Calculated properties

Task: estimate the LDA on r2SCAN+rVV10 geometries result for a freestanding Hf0.5Zr0.5O2 membrane with (112) faces and 8 cation layers, derived from the tetragonal P42/nmc polymorph (3.6 × 3.6 × 5.2 Å cell setting, Hf/Zr ordered in alternate layers, 1 excess O bound as peroxide per 37 Å² of each surface) (remark: not checked against measurements; rough, as the bare film leaves this phase).
Answer: surface peroxide formation energy E_f per extra O atom (bare slab reference, O2 reservoir, negative if favorable) -0.351 eV